Relaxed structures from a DFT study of interstitial O near the interface of amorphous Al2O3 on β-Ga2O3(-201)

They can include metastable forms and reference structures, such as a clean host or a free molecule. Learned potentials proposed many of the starting structures, and made any amorphous part.

A periodic cell (Al48Ga60O163), relaxed in r2SCAN:
271
Lattice="10.5862 0 0 0.3246 10.5813 0 0 0 25.3893" pbc="T T T"
Al 0.457 9.955 0.03
Ga 5.973 8.688 0.112
Ga 3.686 6.666 0.221
Ga 9.88 2.272 0.344
Ga 7.831 0.151 0.413
Ga 1.697 4.237 0.469
O 3.386 4.863 0.835
O 5.455 6.947 0.784
O 7.606 9.083 1.033
O 0.982 2.678 1.105
O 0.409 5.527 1.084
O 4.769 9.954 1.105
O 9.593 0.477 1.18
O 3.889 1.919 1.241
O 6.214 4.026 1.161
O 8.396 6.141 1.166
O 6.652 1.433 1.268
O 2.616 7.697 1.291
O 10.489 8.499 1.315
O 1.851 10.437 1.321
O 8.816 3.389 1.422
Ga 6.46 5.887 2.021
Ga 4.347 3.761 2.092
Ga 2.08 1.601 2.236
Ga 1.043 7.19 2.249
Ga 8.692 8.03 2.182
Ga 3.22 9.28 2.166
Ga 5.076 0.789 2.415
Ga 7.273 2.896 2.482
Ga 9.382 4.949 2.484
Ga 10.844 10.113 2.631
O 4.946 5.31 3.134
O 2.768 3.21 3.17
O 7.125 7.361 3.156
O 3.322 0.386 3.299
O 5.508 2.526 3.337
O 9.897 6.716 3.264
O 7.668 4.638 3.363
O 2.076 6.031 3.433
O 4.29 8.188 3.422
O 1.491 8.832 3.411
O 0.631 1.075 3.497
O 9.261 9.447 3.459
O 6.456 10.255 3.516
O 8.327 1.765 3.605
O 10.524 3.931 3.578
Ga 3.788 6.495 3.958
Ga 5.991 8.533 4.016
Ga 1.664 4.357 4.074
Ga 7.796 0.1 4.158
Ga 10.011 2.264 4.151
Ga 9.754 6.88 5.133
Ga 3.194 0.519 5.155
Ga 5.379 2.645 5.194
Ga 7.561 4.766 5.21
Ga 1.382 8.951 5.25
O 4.895 0.957 5.721
O 9.265 5.205 5.734
O 0.85 7.276 5.745
O 7.074 3.079 5.757
O 3.068 9.43 5.754
O 4.224 3.838 5.941
O 1.495 4.484 5.939
O 6.409 5.959 5.947
O 3.668 6.602 5.867
O 8.606 8.052 5.95
O 5.863 8.705 5.901
O 7.686 0.255 6
O 2.062 1.712 5.966
O 9.871 2.387 6
O 10.792 10.162 5.983
Ga 4.853 5.377 6.943
Ga 4.1 8.346 6.94
Ga 0.503 1.13 6.985
Ga 8.106 2.022 7.014
Ga 2.68 3.248 6.975
Ga 10.29 4.138 6.988
Ga 1.901 6.227 6.956
Ga 7.053 7.484 6.96
Ga 9.232 9.583 6.987
Ga 6.255 10.477 6.973
O 9.316 0.769 8.004
O 6.548 1.436 8.01
O 0.918 2.895 7.995
O 8.733 3.564 8.018
O 3.108 5.017 7.986
O 0.352 5.652 8.008
O 5.278 7.118 7.977
O 2.53 7.772 7.957
O 7.458 9.221 7.991
O 4.717 9.884 7.981
O 1.54 0.059 8.215
O 3.722 2.185 8.207
O 5.891 4.315 8.212
O 8.083 6.417 8.218
O 10.268 8.516 8.22
Ga 3.239 0.499 8.758
Ga 5.404 2.64 8.787
Ga 7.576 4.754 8.804
Ga 9.778 6.84 8.791
Ga 1.382 8.953 8.766
Ga 5.168 7.242 9.842
Ga 9.191 0.898 9.858
Ga 0.783 3.037 9.852
Ga 2.978 5.143 9.852
Ga 7.343 9.349 9.852
O 0.301 1.35 10.405
O 2.485 3.461 10.402
O 4.668 5.577 10.436
O 6.857 7.672 10.428
O 9.032 9.796 10.415
O 3.114 0.632 10.618
O 8.033 2.099 10.629
O 10.206 4.231 10.624
O 3.999 8.431 10.606
O 1.251 9.079 10.625
O 6.179 10.557 10.607
O 5.289 2.763 10.651
O 7.466 4.88 10.673
O 1.822 6.328 10.655
O 9.66 6.976 10.658
Ga 1.347 0.272 11.617
Ga 6.474 1.513 11.636
Ga 2.451 7.863 11.65
Ga 4.633 9.971 11.618
Ga 3.521 2.401 11.655
Ga 8.663 3.643 11.654
Ga 5.692 4.515 11.704
Ga 0.253 5.752 11.678
Ga 7.885 6.613 11.711
Ga 10.08 8.721 11.655
O 1.975 1.801 12.64
O 10.702 10.272 12.619
O 4.718 1.157 12.699
O 6.922 3.274 12.73
O 4.122 3.944 12.666
O 6.32 6.048 12.712
O 8.525 8.155 12.666
O 2.867 9.605 12.653
O 7.508 0.431 12.834
O 9.706 2.57 12.834
O 1.288 4.666 12.846
O 9.109 5.395 12.777
O 0.682 7.519 12.768
O 5.668 8.894 12.835
O 3.458 6.84 12.941
Ga 9.213 0.886 13.337
Ga 0.812 2.992 13.403
Ga 2.955 5.145 13.441
Ga 7.357 9.333 13.4
Ga 5.155 7.251 13.472
Al 2.773 9.738 14.419
Al 4.639 1.195 14.498
Al 6.875 3.339 14.522
Al 9.131 5.466 14.603
Al 0.557 7.631 14.578
O 4.435 10.137 14.927
O 6.268 1.721 14.987
O 1.28 0.26 15.129
O 8.522 3.844 15.088
O 10.765 5.966 15.105
O 2.154 8.239 15.133
O 9.073 0.961 15.169
O 0.721 2.942 15.239
O 5.667 4.493 15.212
O 7.249 9.45 15.25
O 3.5 2.3 15.332
O 2.868 5.058 15.252
O 8.017 6.642 15.348
O 5.344 7.33 15.326
O 9.991 8.761 15.357
Al 6.441 6.007 15.924
Al 1.836 1.723 16.012
Al 7.294 0.622 16.081
Al 4.014 3.891 16.071
Al 10.506 10.357 16.147
Al 9.615 2.736 16.248
Al 5.539 9.018 16.151
Al 1.321 5.16 16.441
Al 8.494 8.338 16.415
Al 2.331 8.31 16.937
O 7.898 2.157 17.041
O 5.632 0.05 17.07
O 0.09 1.381 17.119
O 10.406 4.209 17.205
O 3.944 9.02 17.233
O 8.722 10.167 17.206
O 1.514 6.79 17.323
O 2.586 4.149 17.407
O 6.986 5.165 17.423
O 6.787 7.997 17.376
O 1.037 9.466 17.432
O 2.593 1.019 17.53
O 5.019 3.534 17.622
O 9.352 7.277 17.703
Al 4.071 0.114 17.923
Al 6.835 3.307 18.007
Al 1.06 0.429 18.285
Al 8.042 6.259 18.294
Al 3.746 4.136 18.707
Al 0.38 7.444 18.714
Al 7.781 0.594 18.78
O 8.397 3.561 19.021
Al 10.241 4.198 18.954
O 6.477 1.853 19.095
Al 6.554 8.412 19.128
O 8.649 4.957 19.416
O 4.157 5.583 19.628
O 0.381 5.781 19.578
O 2.11 7.976 19.611
O 4.292 0.457 19.674
O 7.381 6.991 19.749
O 4.862 8.412 19.691
O 7.521 9.726 19.7
O 9.133 0.728 19.861
O 0.466 2.932 19.887
O 10.296 8.606 19.931
O 1.151 0.205 19.958
O 3.462 2.967 19.997
Al 3.595 7.2 20.093
Al 5.153 2.065 20.278
Al 4.361 9.745 20.822
Al 10.509 1.323 20.887
Al 1.932 3.103 20.852
O 5.802 3.72 20.948
Al 1.216 9.139 20.871
Al 9.042 9.644 20.853
Al 5.038 5.312 21.32
Al 0.391 5.858 21.329
Al 8.006 6.511 21.356
O 1.694 4.674 21.732
O 4.112 6.884 21.769
O 2.887 9.457 21.802
O 9.308 5.308 21.911
O 8.645 8.059 21.916
O 10.584 10.28 21.912
O 5.369 1.485 21.975
O 1.581 1.841 21.969
O 0.94 7.376 22.019
O 6.431 6.23 22.065
O 5.537 9.328 22.071
O 9.499 2.243 22.241
O 7.81 0.008 22.31
Al 6.151 0.082 22.738
Al 5.625 3.151 22.752
O 4.318 4.435 22.774
Al 5.502 7.647 22.808
Al 8.92 3.777 22.905
Al 9.256 0.671 23.209
Al 2.68 4.758 23.213
O 7.212 3.719 23.484
Al 3.108 9.421 23.583
Al 1.744 1.727 23.689
Al 8.636 8.293 23.666
Al 0.995 7.387 23.753
O 6.925 7.97 23.985
O 3.062 0.542 24.118
O 2.087 3.405 24.186
O 2.214 6.147 24.232
O 4.279 8.162 24.184
O 9.882 7.055 24.253
O 1.532 8.968 24.288
O 0.238 1.042 24.365
O 5.288 2.433 24.404
O 9.767 4.143 24.44
O 9.41 9.74 24.396
O 6.199 10.506 24.498
O 8.26 1.683 24.683
Al 4.502 0.99 25.145
Al 6.834 2.9 25.14
Al 9.598 5.669 25.305

A periodic cell (Al48Ga60O163), relaxed in r2SCAN:
271
Lattice="10.5862 0 0 0.3246 10.5813 0 0 0 25.3893" pbc="T T T"
Al 0.476 9.894 0.039
Ga 5.982 8.651 0.127
Ga 3.692 6.636 0.225
Ga 7.844 0.116 0.435
Ga 9.888 2.232 0.356
Ga 1.701 4.217 0.438
O 3.391 4.834 0.824
O 5.46 6.918 0.8
O 7.611 9.05 1.047
O 0.998 2.651 1.085
O 0.409 5.494 1.076
O 4.774 9.93 1.109
O 9.603 0.446 1.191
O 3.892 1.89 1.238
O 6.215 3.991 1.155
O 8.398 6.112 1.17
O 6.657 1.408 1.266
O 2.622 7.671 1.29
O 10.5 8.469 1.319
O 1.86 10.405 1.318
O 8.829 3.365 1.422
Ga 6.47 5.862 2.033
Ga 4.351 3.742 2.091
Ga 2.089 1.583 2.232
Ga 8.702 8.003 2.195
Ga 3.224 9.255 2.175
Ga 1.052 7.167 2.253
Ga 5.077 0.774 2.425
Ga 7.279 2.88 2.482
Ga 9.393 4.929 2.487
Ga 10.853 10.095 2.638
O 4.949 5.289 3.136
O 2.775 3.192 3.168
O 7.133 7.342 3.171
O 3.325 0.371 3.302
O 5.513 2.511 3.336
O 9.904 6.701 3.265
O 7.67 4.625 3.359
O 2.085 6.013 3.432
O 4.299 8.171 3.423
O 1.5 8.818 3.415
O 0.64 1.063 3.492
O 9.269 9.43 3.464
O 6.465 10.239 3.515
O 8.335 1.749 3.601
O 10.535 3.914 3.575
Ga 3.795 6.48 3.966
Ga 5.998 8.519 4.025
Ga 1.673 4.341 4.078
Ga 7.803 0.086 4.162
Ga 10.018 2.25 4.153
Ga 9.753 6.892 5.136
Ga 3.192 0.53 5.158
Ga 5.377 2.655 5.196
Ga 7.557 4.778 5.21
Ga 1.381 8.963 5.256
O 4.894 0.966 5.718
O 7.075 3.089 5.749
O 9.264 5.215 5.725
O 0.85 7.286 5.743
O 3.068 9.441 5.755
O 4.224 3.853 5.939
O 1.498 4.495 5.939
O 6.406 5.973 5.945
O 3.668 6.611 5.871
O 5.861 8.715 5.905
O 7.685 0.269 5.999
O 2.064 1.73 5.965
O 9.872 2.401 5.998
O 8.604 8.065 5.951
O 10.789 10.183 5.975
Ga 4.1 8.361 6.945
Ga 0.5 1.151 6.987
Ga 8.104 2.042 7.016
Ga 2.683 3.265 6.982
Ga 10.29 4.155 6.985
Ga 4.855 5.39 6.952
Ga 1.904 6.243 6.957
Ga 7.05 7.499 6.967
Ga 9.229 9.606 6.988
Ga 6.253 10.495 6.977
O 9.314 0.798 8.007
O 6.546 1.458 8.01
O 0.919 2.917 7.995
O 8.731 3.586 8.014
O 3.11 5.037 7.993
O 0.35 5.673 8.001
O 5.275 7.136 7.983
O 2.527 7.793 7.96
O 7.457 9.245 7.991
O 4.714 9.904 7.984
O 1.539 0.081 8.206
O 3.73 2.209 8.213
O 5.895 4.33 8.215
O 8.08 6.432 8.216
O 10.273 8.541 8.203
Ga 3.234 0.525 8.754
Ga 5.411 2.659 8.81
Ga 7.577 4.769 8.819
Ga 9.776 6.868 8.775
Ga 1.38 8.98 8.765
Ga 9.179 0.956 9.864
Ga 0.772 3.077 9.852
Ga 2.99 5.178 9.863
Ga 5.161 7.275 9.85
Ga 7.337 9.41 9.851
O 0.295 1.39 10.409
O 2.474 3.5 10.406
O 6.851 7.728 10.415
O 9.035 9.845 10.403
O 4.674 5.612 10.456
O 5.861 0.041 10.607
O 3.092 0.67 10.609
O 8.025 2.161 10.632
O 10.195 4.268 10.619
O 9.667 7.038 10.631
O 3.998 8.474 10.617
O 1.246 9.132 10.62
O 5.289 2.811 10.669
O 7.456 4.921 10.682
O 1.827 6.367 10.658
Ga 1.342 0.319 11.62
Ga 3.514 2.448 11.647
Ga 0.251 5.794 11.649
Ga 10.076 8.78 11.642
Ga 4.633 10.028 11.606
Ga 6.484 1.58 11.681
Ga 8.646 3.691 11.688
Ga 7.879 6.675 11.674
Ga 2.439 7.917 11.655
Ga 5.706 4.547 11.763
O 4.678 1.183 12.659
O 1.979 1.84 12.667
O 4.104 3.987 12.676
O 9.125 5.496 12.701
O 6.322 6.117 12.71
O 0.681 7.598 12.75
O 8.528 8.205 12.661
O 2.848 9.657 12.665
O 10.711 10.315 12.654
O 7.56 0.463 12.809
O 9.725 2.612 12.834
O 6.929 3.311 12.796
O 5.676 8.967 12.833
O 1.274 4.713 12.864
O 3.446 6.893 12.946
Ga 9.232 0.94 13.383
Ga 0.817 3.035 13.428
Ga 2.948 5.198 13.444
Ga 5.147 7.323 13.447
Ga 7.369 9.392 13.408
Al 4.589 1.214 14.446
Al 2.734 9.801 14.431
Al 9.137 5.65 14.495
Al 0.54 7.743 14.551
Al 6.909 3.312 14.714
O 6.22 1.648 14.825
O 8.585 4.044 14.907
O 4.391 10.175 14.93
O 10.767 6.091 15.044
O 2.135 8.295 15.138
O 1.268 0.316 15.229
O 9.12 1.103 15.23
O 5.649 4.536 15.22
O 3.51 2.349 15.335
O 0.699 2.937 15.285
O 2.865 5.102 15.263
O 7.982 6.753 15.277
O 5.313 7.401 15.302
O 7.267 9.512 15.255
O 9.95 8.83 15.395
Al 6.414 6.089 15.884
Al 1.907 1.792 16.035
Al 7.19 0.743 16.1
Al 9.496 3.022 16.081
Al 4.044 3.942 16.077
Al 5.55 9.076 16.145
Al 10.443 10.396 16.203
Al 1.332 5.236 16.406
Al 8.417 8.272 16.374
O 7.544 2.619 16.564
Al 2.345 8.314 16.932
O 5.608 0.162 17.009
O 10.411 4.44 17.081
O 8.693 10.397 17.248
O 0.183 1.3 17.329
O 1.526 6.803 17.338
O 6.748 8.144 17.328
O 3.943 9.055 17.263
O 2.571 4.127 17.4
O 6.917 5.338 17.385
O 1.045 9.449 17.449
O 2.628 1.033 17.567
O 9.687 2.173 17.73
O 5.033 3.566 17.657
O 9.307 7.235 17.669
Al 4.119 0.133 17.915
Al 6.882 3.484 17.992
Al 8.294 5.905 18.336
Al 1.223 0.279 18.385
Al 3.731 4.093 18.713
Al 0.32 7.364 18.689
Al 10.187 3.892 18.771
Al 7.841 0.495 18.89
O 8.433 4.176 18.876
O 6.676 1.902 19.049
Al 6.654 8.224 19.108
O 10.636 5.669 19.506
O 2.106 7.85 19.645
O 4.409 0.404 19.661
O 4.145 5.517 19.663
O 7.533 6.761 19.701
O 4.942 8.292 19.715
O 7.56 9.59 19.727
O 0.505 2.823 19.875
O 10.312 8.53 19.934
O 1.221 0.083 20.04
O 9.168 0.607 19.982
O 3.498 2.891 19.986
Al 3.617 7.138 20.127
Al 5.27 2.04 20.237
Al 1.962 3.027 20.835
Al 4.439 9.669 20.801
O 5.843 3.677 20.941
Al 1.238 8.999 20.905
Al 9.08 9.542 20.904
Al 10.569 1.217 20.95
Al 5.042 5.249 21.323
Al 0.322 5.747 21.251
Al 8.007 6.445 21.383
O 1.681 4.622 21.661
O 9.247 5.18 21.834
O 4.104 6.808 21.809
O 2.948 9.353 21.789
O 5.454 1.431 21.939
O 8.657 7.979 21.937
O 1.598 1.781 21.976
O 0.902 7.256 21.988
O 10.631 10.165 21.972
O 6.422 6.195 22.057
O 5.57 9.27 22.087
O 9.522 2.157 22.263
O 8.166 10.486 22.352
Al 5.629 3.084 22.746
O 4.3 4.345 22.739
Al 6.178 0.024 22.753
Al 5.501 7.593 22.828
Al 8.909 3.69 22.903
Al 9.28 0.594 23.241
Al 2.665 4.723 23.163
O 7.205 3.657 23.485
Al 3.116 9.362 23.576
Al 1.753 1.681 23.702
Al 0.982 7.317 23.725
Al 8.634 8.251 23.686
O 6.928 7.911 24.003
O 3.067 0.485 24.114
O 2.077 3.374 24.154
O 2.206 6.09 24.213
O 9.874 6.999 24.245
O 4.284 8.111 24.199
O 1.534 8.897 24.267
O 0.253 0.984 24.378
O 5.283 2.368 24.393
O 9.762 4.106 24.421
O 9.423 9.683 24.43
O 6.206 10.454 24.506
O 8.27 1.636 24.69
Al 6.823 2.842 25.146
Al 4.501 0.93 25.155
Al 9.59 5.621 25.306

A periodic cell (Al48Ga60O163), relaxed in r2SCAN:
271
Lattice="10.5862 0 0 0.3246 10.5813 0 0 0 25.3893" pbc="T T T"
Al 0.482 9.908 0.023
Ga 5.988 8.647 0.13
Ga 3.702 6.64 0.236
Ga 9.898 2.236 0.331
Ga 7.838 0.12 0.396
Ga 1.72 4.207 0.481
O 3.405 4.84 0.839
O 5.469 6.917 0.805
O 7.643 9.041 1.012
O 1.006 2.629 1.075
O 0.424 5.48 1.087
O 4.801 9.937 1.103
O 9.61 0.443 1.153
O 3.91 1.893 1.244
O 6.222 4.003 1.169
O 8.414 6.102 1.16
O 6.679 1.419 1.252
O 2.63 7.68 1.291
O 10.508 8.472 1.306
O 1.87 10.408 1.311
O 8.816 3.367 1.385
Ga 6.476 5.858 2.037
Ga 4.366 3.741 2.098
Ga 2.097 1.576 2.235
Ga 8.713 8.004 2.189
Ga 3.233 9.259 2.175
Ga 1.059 7.175 2.257
Ga 5.084 0.776 2.434
Ga 7.288 2.878 2.487
Ga 9.394 4.931 2.489
Ga 10.857 10.097 2.621
O 4.957 5.289 3.147
O 2.772 3.195 3.158
O 7.141 7.344 3.157
O 3.33 0.367 3.3
O 5.521 2.506 3.337
O 9.909 6.704 3.26
O 7.68 4.621 3.359
O 2.091 6.013 3.426
O 4.308 8.169 3.415
O 1.501 8.82 3.409
O 9.275 9.434 3.449
O 0.641 1.058 3.483
O 6.479 10.232 3.5
O 8.348 1.744 3.588
O 10.539 3.904 3.558
Ga 3.799 6.481 3.967
Ga 6.005 8.517 4.022
Ga 1.673 4.343 4.077
Ga 7.812 0.085 4.16
Ga 10.027 2.245 4.157
Ga 9.748 6.889 5.136
Ga 3.186 0.524 5.162
Ga 5.373 2.651 5.2
Ga 7.555 4.774 5.212
Ga 1.373 8.961 5.252
O 4.893 0.957 5.705
O 7.074 3.082 5.739
O 9.265 5.207 5.714
O 0.848 7.28 5.733
O 3.064 9.432 5.743
O 4.214 3.848 5.933
O 1.489 4.491 5.933
O 6.401 5.97 5.939
O 3.663 6.608 5.866
O 8.597 8.065 5.941
O 5.858 8.711 5.897
O 7.681 0.263 5.993
O 2.052 1.724 5.956
O 9.867 2.394 5.995
O 10.781 10.177 5.971
Ga 4.844 5.388 6.949
Ga 4.091 8.356 6.942
Ga 0.494 1.142 6.992
Ga 8.098 2.034 7.013
Ga 2.67 3.259 6.981
Ga 10.281 4.15 6.987
Ga 1.892 6.239 6.957
Ga 7.044 7.497 6.965
Ga 9.224 9.597 6.992
Ga 6.247 10.488 6.973
O 9.305 0.787 8
O 6.534 1.454 7.997
O 0.907 2.91 7.991
O 8.719 3.584 8.005
O 3.096 5.031 7.985
O 0.339 5.67 7.998
O 5.268 7.132 7.975
O 2.518 7.787 7.953
O 7.448 9.239 7.987
O 4.705 9.898 7.973
O 1.535 0.065 8.203
O 3.717 2.192 8.197
O 5.885 4.323 8.201
O 8.079 6.428 8.205
O 10.266 8.527 8.205
Ga 3.228 0.511 8.762
Ga 5.393 2.653 8.793
Ga 7.564 4.77 8.807
Ga 9.768 6.858 8.793
Ga 1.373 8.966 8.776
Ga 5.142 7.278 9.845
Ga 9.166 0.935 9.86
Ga 0.758 3.069 9.854
Ga 2.954 5.177 9.858
Ga 7.317 9.392 9.854
O 0.281 1.377 10.389
O 2.464 3.491 10.389
O 4.648 5.609 10.428
O 6.836 7.709 10.409
O 9.014 9.828 10.399
O 5.824 0.023 10.589
O 3.083 0.658 10.613
O 8.002 2.145 10.607
O 5.26 2.798 10.649
O 10.18 4.274 10.603
O 1.798 6.371 10.65
O 3.973 8.467 10.607
O 1.226 9.111 10.628
O 7.438 4.922 10.667
O 9.642 7.022 10.65
Ga 1.32 0.307 11.623
Ga 6.445 1.559 11.639
Ga 8.634 3.687 11.647
Ga 4.606 10.016 11.621
Ga 3.494 2.439 11.655
Ga 5.665 4.558 11.717
Ga 0.227 5.795 11.674
Ga 7.854 6.665 11.703
Ga 2.422 7.902 11.664
Ga 10.052 8.761 11.662
O 1.946 1.842 12.625
O 10.67 10.315 12.613
O 4.673 1.187 12.692
O 6.896 3.318 12.722
O 4.085 3.988 12.659
O 9.086 5.457 12.742
O 6.286 6.105 12.705
O 8.49 8.208 12.658
O 2.832 9.632 12.663
O 7.493 0.471 12.801
O 9.695 2.612 12.802
O 1.265 4.713 12.835
O 0.647 7.563 12.79
O 5.653 8.945 12.819
O 3.428 6.88 12.951
Ga 9.186 0.938 13.326
Ga 0.794 3.037 13.397
Ga 7.333 9.391 13.413
Ga 2.927 5.185 13.461
Ga 5.123 7.317 13.469
Al 2.728 9.753 14.438
Al 4.576 1.222 14.501
Al 6.851 3.377 14.535
Al 9.09 5.541 14.561
Al 0.514 7.668 14.613
O 6.212 1.755 14.919
O 4.387 10.156 14.926
O 8.512 3.926 15.004
O 1.238 0.288 15.118
O 10.714 5.998 15.123
O 9.039 1.036 15.153
O 0.704 3.005 15.223
O 5.622 4.54 15.17
O 2.102 8.269 15.184
O 2.824 5.079 15.267
O 7.959 6.721 15.284
O 5.301 7.412 15.322
O 7.223 9.534 15.252
O 3.449 2.32 15.357
O 9.931 8.8 15.394
Al 6.38 6.072 15.859
Al 7.21 0.732 16.082
Al 1.764 1.742 16.054
Al 3.992 3.915 16.067
Al 10.468 10.414 16.148
Al 9.564 2.78 16.171
Al 5.497 9.1 16.188
Al 8.402 8.32 16.386
Al 1.261 5.135 16.468
O 7.789 2.399 16.883
O 5.538 0.183 17.036
Al 2.257 8.356 17.003
O 0.082 1.431 17.053
O 10.355 4.149 17.236
O 8.667 10.35 17.227
O 1.428 6.798 17.346
O 3.883 9.073 17.281
O 2.571 4.184 17.434
O 6.851 5.342 17.375
O 6.751 8.207 17.364
O 0.962 9.52 17.465
O 2.502 1.069 17.598
O 5.026 3.572 17.602
O 9.256 7.222 17.678
Al 3.997 0.178 17.939
Al 6.867 3.478 18.021
Al 0.915 0.482 18.379
Al 8.161 5.979 18.351
Al 7.812 0.698 18.747
Al 3.769 4.136 18.691
Al 0.244 7.322 18.677
Al 10.021 3.828 18.966
O 8.301 4.32 19.004
O 6.512 1.942 19.081
O 9.031 2.007 19.13
Al 6.711 8.401 19.128
O 9.785 0.787 19.492
O 10.604 5.678 19.555
O 2.164 7.841 19.634
O 4.366 0.446 19.691
O 4.226 5.546 19.65
O 7.532 6.91 19.738
O 4.996 8.377 19.723
O 7.736 9.764 19.727
O 0.621 2.873 19.924
O 10.333 8.55 19.93
O 1.385 0.062 20.004
O 3.551 2.965 20.002
Al 3.701 7.171 20.086
Al 5.209 2.066 20.283
Al 1.324 9.008 20.822
Al 4.411 9.72 20.819
Al 2.051 3.117 20.87
Al 0.237 1.243 21.003
O 5.859 3.696 21.005
Al 9.091 9.413 20.975
Al 5.062 5.269 21.339
Al 0.35 5.777 21.274
Al 8.013 6.427 21.381
O 1.718 4.675 21.712
O 4.141 6.845 21.788
O 2.953 9.366 21.829
O 9.271 5.186 21.856
O 10.606 10.229 21.851
O 5.43 1.456 21.982
O 1.721 1.823 22.004
O 0.906 7.295 21.997
O 8.669 7.955 21.989
O 6.445 6.201 22.079
O 5.59 9.299 22.082
O 9.583 2.164 22.202
O 8.188 10.543 22.264
Al 6.203 0.052 22.737
Al 5.652 3.117 22.773
O 4.323 4.389 22.781
Al 5.516 7.617 22.817
Al 8.944 3.683 22.892
Al 9.291 0.621 23.197
Al 2.694 4.755 23.212
O 7.248 3.67 23.502
Al 3.137 9.377 23.603
Al 1.809 1.702 23.744
Al 1.005 7.337 23.73
Al 8.649 8.201 23.751
O 6.934 7.913 24.01
O 3.106 0.497 24.143
O 2.105 3.397 24.186
O 2.238 6.133 24.233
O 4.312 8.134 24.207
O 0.281 0.986 24.335
O 9.903 6.976 24.265
O 1.544 8.92 24.268
O 5.315 2.397 24.419
O 9.806 4.076 24.415
O 9.443 9.683 24.369
O 6.269 10.475 24.501
O 8.297 1.631 24.648
Al 4.553 0.946 25.166
Al 6.862 2.864 25.162
Al 9.614 5.586 25.312
